Calculated properties

According to DFT (PBEsol), cubic Al4 La3 O12 Y1 (Im-3m, No. 229) (at 3 GPa) (remark: without LO-TO splitting) has a highest phonon wavenumber at q = 0 (without LO–TO splitting) of 778 cm^-1.